Calculated properties

[LAK on r2SCAN geometries] P-site-doped AlP (F-43m) with 3.8×10²⁰ S atoms per cm³ (1.56% of that sublattice), neutral dopants on a regular lattice, r2SCAN cell of the dopant-free crystal, SOC off (remark: not checked against measurements): band velocity at EF normalised to the undoped value after correction for band folding by the dopant array = 1, Bloch spectral weight of the unfolded band at the Fermi level EF = 95 %, projection of the band onto S atoms at the Fermi surface = 2.0 %, pre-doping band weight on the replaced atom at EF = 0.7 %
[PBE0-D3(BJ)//ωB97X-D3(BJ)] the gas-phase dissociation Cr(CO)5(CNMe) → Cr(CO)4(CNMe) + CO, CNMe: methyl isocyanide (remark: not checked against measurements): dissociation energy at 0 K = 1.86 eV
[r2SCAN+rVV10 on rescaled rev-vdW-DF2 geometries] substitutional Sn at a top-layer Al site of the Al-terminated NiAl(100) surface (remark: the same calculation in rev-vdW-DF2 missed its lab check on pure metals; the clean slab may be magnetic): substitution energy referenced to solid α-Sn and solid Al = -0.08 eV
[LAK on r2SCAN geometries] amorphous In-Ga-Zn oxide (In:Ga:Zn = 5:1:6), O atom (bonded to 1 In and 3 Zn at 1.87 to 2.27 Å), defect-free, quenched sample 5 (remark: such values missed their lab check; a learned potential made the glass): C_Q (e²qQ/h) of ¹⁷O = 2.40 MHz